DFT results

- monoclinic BaK2O6Pu (space group P21/c, monoclinic): r²SCAN mean Bader charge (K) 0.86 e, mean Bader charge (Ba) 1.63 e, mean Bader charge (Pu) 2.81 e, mean Bader charge (O) -1.03 e
- La2Pd2Pt (space group Immm): r²SCAN mean Bader charge (La) 1.50 e, mean Bader charge (Pd) -0.90 e, mean Bader charge (Pt) -1.20 e
- orthorhombic Cu2La3Si4Zn2 (space group Immm, orthorhombic): r²SCAN mean Bader charge (La) 1.49 e, mean Bader charge (Cu) -0.60 e, mean Bader charge (Zn) 0.01 e, mean Bader charge (Si) -0.83 e
- monoclinic Cs2Mo3O10 (space group C2/c, monoclinic): r²SCAN mean Bader charge (Cs) 0.93 e, mean Bader charge (Mo) 2.75 e, mean Bader charge (O) -1.01 e
- orthorhombic NiRh4Zn3 (space group Pmmm, orthorhombic): r²SCAN mean Bader charge (Ni) 0.27 e, mean Bader charge (Rh) -0.42 e, mean Bader charge (Zn) 0.46 e
- rhombohedral Ba2CsO6Re (space group R-3, rhombohedral): r²SCAN mean Bader charge (Cs) 0.85 e, mean Bader charge (Ba) 1.62 e, mean Bader charge (Re) 3.12 e, mean Bader charge (O) -1.20 e
- tetragonal Ba2Ge4IrPt3 (space group P-4m2, tetragonal): r²SCAN mean Bader charge (Ba) 1.29 e, mean Bader charge (Ir) -0.75 e, mean Bader charge (Pt) -1.01 e, mean Bader charge (Ge) 0.30 e
- C9H18O5 (space group P21): r2SCAN+rVV10 mean Bader charge (C) 0.29 e, mean Bader charge (H) 0.18 e, mean Bader charge (O) -1.19 e